We ran r2SCAN shifted to the HSE06 gap on O6 Pm1 Ra2 Ru1 in Fm-3m, #225 and found that its linear absorption coefficient (direct transitions, 589 nm) is 0.00 per μm and its limiting efficiency of a 0.5-micrometre-thick solar cell based on the direct absorption spectrum is 6.7 %.
We ran r2SCAN+rVV10 shifted to the HSE06 gap on Cl6 Cu1 Na1 Rb2 in Fm-3m, #225 and found that its linear absorption coefficient (direct transitions, 589 nm) is 33 per μm and its limiting efficiency of a 0.5-micrometre-thick solar cell based on the direct absorption spectrum is 25.5 %.
We ran r2SCAN+rVV10 shifted to the HSE06 gap on spinel Y2CdS4 in Fd-3m, #227 and found that its linear absorption coefficient (direct transitions, 589 nm) is 0.17 per μm and its limiting efficiency of a 0.5-micrometre-thick solar cell based on the direct absorption spectrum is 12.3 %.
When Fr2NaPbF6 in Fm-3m is calculated with r2SCAN shifted to the HSE06 gap, the linear absorption coefficient (direct transitions, 589 nm) is 0.00 per μm and the limiting efficiency of a 0.5-micrometre-thick solar cell based on the direct absorption spectrum is 6.0 %.
We ran r2SCAN shifted to the HSE06 gap on Cu4 Sn1 Sr1 in F-43m, #216 and found that its linear absorption coefficient (direct transitions, 589 nm) is 120 per μm and its limiting efficiency of a 0.5-micrometre-thick solar cell based on the direct absorption spectrum is 5.3 %.
When Cs2 F6 Na1 Pb1 in Fm-3m, #225 is calculated with r2SCAN shifted to the HSE06 gap, the linear absorption coefficient (direct transitions, 589 nm) is 0.00 per μm and the limiting efficiency of a 0.5-micrometre-thick solar cell based on the direct absorption spectrum is 5.9 %.
When O7 Pd2 Pr2 in Fd-3m, #227 is calculated with r2SCAN shifted to the HSE06 gap, the linear absorption coefficient (direct transitions, 589 nm) is 0.00 per μm and the limiting efficiency of a 0.5-micrometre-thick solar cell based on the direct absorption spectrum is 5.8 %.
When ThFe4P12 in Im-3 is calculated with r2SCAN shifted to the HSE06 gap, the linear absorption coefficient (direct transitions, 589 nm) is 1.6 per μm and the limiting efficiency of a 0.5-micrometre-thick solar cell based on the direct absorption spectrum is 10.1 %.
When TaRhSn in F-43m is calculated with r2SCAN shifted to the HSE06 gap, the linear absorption coefficient (direct transitions, 589 nm) is 1.5 per μm and the limiting efficiency of a 0.5-micrometre-thick solar cell based on the direct absorption spectrum is 15.0 %.
When La1 Ni1 Sb1 in F-43m, #216 is calculated with r2SCAN shifted to the HSE06 gap, the linear absorption coefficient (direct transitions, 589 nm) is 52 per μm and the limiting efficiency of a 0.5-micrometre-thick solar cell based on the direct absorption spectrum is 10.8 %.
When K2 Po1 in Fm-3m, #225 is calculated with r2SCAN+rVV10 shifted to the HSE06 gap, the linear absorption coefficient (direct transitions, 589 nm) is 0.00 per μm and the limiting efficiency of a 0.5-micrometre-thick solar cell based on the direct absorption spectrum is 13.9 %.
When WSI in F-43m is calculated with r2SCAN shifted to the HSE06 gap, the linear absorption coefficient (direct transitions, 589 nm) is 0.25 per μm and the limiting efficiency of a 0.5-micrometre-thick solar cell based on the direct absorption spectrum is 15.9 %.
When Br6 Cs2 Na1 Yb1 in Fm-3m, #225 is calculated with r2SCAN+rVV10 shifted to the HSE06 gap, the linear absorption coefficient (direct transitions, 589 nm) is 0.00 per μm and the limiting efficiency of a 0.5-micrometre-thick solar cell based on the direct absorption spectrum is 9.6 %.
We ran r2SCAN shifted to the HSE06 gap on Ag3 Na1 S4 Ti1 in P-43m, #215 and found that its linear absorption coefficient (direct transitions, 589 nm) is 0.00 per μm and its limiting efficiency of a 0.5-micrometre-thick solar cell based on the direct absorption spectrum is 4.6 %.
We ran r2SCAN shifted to the HSE06 gap with spin–orbit coupling on rock-salt SrPo and found that its linear absorption coefficient (direct transitions, 589 nm) is 3.4 per μm and its limiting efficiency of a 0.5-micrometre-thick solar cell based on the direct absorption spectrum is 21.6 %.
When K2 Np1 O6 Sb1 in Fm-3m, #225 is calculated with r2SCAN shifted to the HSE06 gap, the linear absorption coefficient (direct transitions, 589 nm) is 0.00 per μm and the limiting efficiency of a 0.5-micrometre-thick solar cell based on the direct absorption spectrum is 7.0 %.
We ran r2SCAN shifted to the HSE06 gap on cubic BAs in F-43m, #216 and found that its linear absorption coefficient (direct transitions, 589 nm) is 0.00 per μm and its limiting efficiency of a 0.5-micrometre-thick solar cell based on the direct absorption spectrum is 0.0 %.
When As1 Cr1 S1 in P213, #198 is calculated with r2SCAN shifted to the HSE06 gap, the linear absorption coefficient (direct transitions, 589 nm) is 0.00 per μm and the limiting efficiency of a 0.5-micrometre-thick solar cell based on the direct absorption spectrum is 15.0 %.
We ran r2SCAN+rVV10 shifted to the HSE06 gap on As1 Cl3 Sr3 in Pm-3m, #221 and found that its linear absorption coefficient (direct transitions, 589 nm) is 0.00 per μm and its limiting efficiency of a 0.5-micrometre-thick solar cell based on the direct absorption spectrum is 13.9 %.
When Al1 Cs2 H6 Tl1 in Fm-3m, #225 is calculated with r2SCAN shifted to the HSE06 gap with spin–orbit coupling, the linear absorption coefficient (direct transitions, 589 nm) is 1.7 per μm and the limiting efficiency of a 0.5-micrometre-thick solar cell based on the direct absorption spectrum is 15.4 %.
We ran r2SCAN shifted to the HSE06 gap on Ge1 Pt1 Te1 in P213, #198 and found that its linear absorption coefficient (direct transitions, 589 nm) is 56 per μm and its limiting efficiency of a 0.5-micrometre-thick solar cell based on the direct absorption spectrum is 11.3 %.
When Al1 Hf1 Ir1 Zn1 in F-43m, #216 is calculated with r2SCAN shifted to the HSE06 gap, the linear absorption coefficient (direct transitions, 589 nm) is 76 per μm and the limiting efficiency of a 0.5-micrometre-thick solar cell based on the direct absorption spectrum is 4.4 %.
We ran r2SCAN shifted to the HSE06 gap on double perovskite Ba2CaIrO6 and found that its linear absorption coefficient (direct transitions, 589 nm) is 0.62 per μm and its limiting efficiency of a 0.5-micrometre-thick solar cell based on the direct absorption spectrum is 15.8 %.
We ran r2SCAN shifted to the HSE06 gap on Ac2 O7 Pb2 in Fd-3m, #227 and found that its linear absorption coefficient (direct transitions, 589 nm) is 0.011 per μm and its limiting efficiency of a 0.5-micrometre-thick solar cell based on the direct absorption spectrum is 10.2 %.